Compound; Symmetry; Method; Remark; Result
CsK2Tl3I6; Cm; DFT-LDA; -; "hole mass (harmonic mean over directions) 1.406 m_e; energy of mixing from KTlI2 and CsTlI2 in the R3m structure 3.328 meV/atom"
NbOsSb; F4̄3m, #216; revTPSS; doubtful: the gap is so narrow that the bands may be inverted; hole mass (harmonic mean over directions) 0.524 m_e
LiScTe₂; R3̄m, #166; DFT (PBEsol); -; "hole mass (harmonic mean over directions) 0.262 m_e; shear modulus (Hill average) 24.56 GPa; Young's modulus (Hill average) 60.88 GPa; elastic constant C11 81.51 GPa; elastic constant C12 21.81 GPa"
Cd₆ZnTe₇; R3m, #160; r2SCAN meta-GGA; -; hole mass (harmonic mean over directions) 0.227 m_e
Sr₂YAgSe₄; P2/m, #10; vdW-DF-cx; -; hole mass (harmonic mean over directions) 0.486 m_e
YAgOSe; P4/nmm, #129; DFT (PBEsol); -; "hole mass (harmonic mean over directions) 0.403 m_e; shear modulus (Hill average) 39.77 GPa; Young's modulus (Hill average) 103.4 GPa; elastic constant C11 164.7 GPa; elastic constant C12 70.35 GPa"
Sn₂PtS₆; C2/m, #12; r²SCAN+rVV10; -; "hole mass (harmonic mean over directions) 0.890 m_e; shear modulus (Hill average) 25.29 GPa; Young's modulus (Hill average) 62.42 GPa; Poisson's ratio (Hill average) 0.234"
Mg4InGaBi2N8; Pm; r2SCAN meta-GGA; -; hole mass (harmonic mean over directions) 0.375 m_e
Na₂BaS₂; P3̄m1, #164; mTASK; doubtful; hole mass (harmonic mean over directions) 1.619 m_e
Sn₂HfSiO₈; Cmm2, #35; r2SCAN meta-GGA; -; hole mass (harmonic mean over directions) 1.720 m_e
P2Se5; Fdd2; optB88-vdW; doubtful; hole mass (harmonic mean over directions) 2.110 m_e
InGaAl4Te6; Cm; DFT-LDA; -; hole mass (harmonic mean over directions) 0.467 m_e
CdPbTeO₆; P312, #149; r2SCAN meta-GGA; doubtful; hole mass (harmonic mean over directions) 1.424 m_e
YInSe₃; P2₁/m, #11; WC; -; hole mass (harmonic mean over directions) 0.399 m_e
Zn₂SiGePAs₃; P1, #1; WC; -; hole mass (harmonic mean over directions) 0.148 m_e
K₂Mg₃GeP₄; C222, #21; r2SCAN meta-GGA; doubtful; hole mass (harmonic mean over directions) 0.793 m_e
MgAl₂SeS₃; Cm, #8; DFT-LDA; doubtful; hole mass (harmonic mean over directions) 0.873 m_e
SnHg₄Se₅; I4̄, #82; DFT (PBEsol); -; "hole mass (harmonic mean over directions) 1.801 m_e; shear modulus (Hill average) 2.05 GPa; Young's modulus (Hill average) 6.05 GPa; elastic constant C11 47.82 GPa; elastic constant C12 43.09 GPa"
Na₃Sr₃AsSb₂; P6̄2m, #189; r²SCAN+D4+SOC; -; hole mass (harmonic mean over directions) 0.290 m_e
ordered Ga₀.₈Al₀.₂N; R3m, #160; optB86b-vdW; -; hole mass (harmonic mean over directions) 0.465 m_e
Al₄PN₃; Pm3̄m, #221; r2SCAN meta-GGA; -; "hole mass (harmonic mean over directions) 0.437 m_e; highest zone-centre vibration of the computed cell 713.4 cm⁻¹"
HfPt₂O₆; P3̄1m, #162; DFT (PBEsol); doubtful; hole mass (harmonic mean over directions) 2.048 m_e
Mg₂CdZn₂S₅; I4̄m2, #119; DFT (PBEsol); -; "hole mass (harmonic mean over directions) 0.498 m_e; shear modulus (Hill average) 22.57 GPa; Young's modulus (Hill average) 60.77 GPa; elastic constant C11 105.0 GPa; elastic constant C12 35.12 GPa"
In₃Al₄P₇; R3m, #160; vdW-DF-C09; -; hole mass (harmonic mean over directions) 0.291 m_e
Mg₂Zr₃TiO₁₀; Cm, #8; r2SCAN meta-GGA; doubtful; hole mass (harmonic mean over directions) 3.672 m_e
ScAuTe₂; R3̄m, #166; r2SCAN meta-GGA; -; hole mass (harmonic mean over directions) 0.256 m_e
Li₂ZnSi; F4̄3m, #216; SCAN; -; hole mass (harmonic mean over directions) 0.113 m_e
Zn4SSe2Te; I-4; DFT (PBEsol); -; "hole mass (harmonic mean over directions) 0.248 m_e; shear modulus (Hill average) 28.53 GPa; Young's modulus (Hill average) 74.44 GPa; elastic constant C11 87.68 GPa; elastic constant C12 51.51 GPa; elastic constant C13 51.56 GPa"
Mg₄S₂SeTe; Pm, #6; PBEsol+D3(BJ); doubtful; hole mass (harmonic mean over directions) 0.546 m_e
Y2NaAgS4; Pm; r2SCAN meta-GGA; doubtful; hole mass (harmonic mean over directions) 0.698 m_e
LiSb₃O₄I₂; Amm2, #38; DFT (PBEsol); doubtful: two programs disagree under PBEsol; hole mass (harmonic mean over directions) 0.641 m_e
BSiPN₄; R3, #146; TM; -; hole mass (harmonic mean over directions) 1.160 m_e